Computed values

pristine Ru(0001), surface Ru atom (bonded to 9 Ru, and to Br of the adsorbate; level with the adsorbate-free surface's top heavy atom; one of 4 alike) beside intact adsorbed HfBr4, at a coverage of 0.99/nm²
functional: PBEsol ΔSCF on r2SCAN+rVV10 geometries
remark: its lab check passed, but had no case like this
Ru 3d5/2 BE (vs. EF, one-point calibration to experiment): 279.65 eV
Ru 3d5/2 BE shift from the substrate signal: -0.35 eV